{"compound": "adsorbate-free Rh(111)", "system": "Br atom (bonded to Si) of intact adsorbed SiBr4, coverage 1.01 per nm²", "method": "RPBE ΔSCF on r²SCAN+rVV10 geometries", "remark": "its lab check passed, but had no case like this; at best metastable, as a reacted form is lower; a charge-transfer final state, so the main line may lie higher", "Br 3d5/2 binding energy (referenced to the Fermi level, calibrated to one measured line) [eV]": 70.18}
{"compound": "adsorbate-free Ru(0001)", "system": "O atom (bonded to C and Ru; O-C 1.27 Å, O-Ru 2.05 Å) of intact adsorbed Ru(acac)3, coverage 0.63 per nm²", "method": "r²SCAN ΔSCF on r²SCAN+rVV10 geometries", "remark": "not checked against measurements; partly dissociated, with a bond stretched by over 18%; a charge-transfer final state, so the main line may lie higher", "work-function-corrected O 1s binding energy shift vs. O with 2 bonded H neighbours in H2O vapour (Φ of the adsorbate-free surface added) [eV]": -3.48, "final-state (FS) term of the O 1s CLS (ref. O bound to 2 H in H2O gas, adsorbate-free surface WF added) [eV]": -4.98}
{"compound": "amorphous Ga-Zn oxide (Ga:Zn = 2:1)", "system": "O atom (bonded to 3 Ga; 3.22 Å from the defect) at an O vacancy (charge 0; the missing O was bonded to 2 Ga and 2 Zn; nearest metals Zn at 1.6 Å, Zn at 1.6 Å, Ga at 1.9 Å, Ga at 2.5 Å and Ga at 3.5 Å)", "method": "DFT (r2SCAN)", "remark": "not checked against measurements; a learned potential made the glass; with the core hole its sign may differ", "O 1s binding energy shift in the initial-state approximation, relative to the O mean in the pristine film [eV]": 0.31, "change in the atom's initial-state O 1s binding energy on introducing the defect [eV]": 0.15}
{"compound": "interstitial H in amorphous In-Si-Zn oxide (In:Si:Zn = 3:1:2)", "system": "mean over samples", "method": "HSE06 + transition-state theory with r²SCAN prefactors", "remark": "a learned potential made the glass; the activation energy is too high, to judge by measurements on In-Ga-Zn oxides", "activation energy for defect diffusion (charge +1, 100–400 °C) [eV]": 1.17}